Computed values

1. La-Y-In compound LaY2In6 (space group P6/mmm): GGA-PBEsol bulk modulus 63 GPa
2. HgZn3STe3 (space group Amm2): Stillinger-Weber (force field) (remark: without LO-TO splitting) highest zone-center phonon frequency 404 cm-1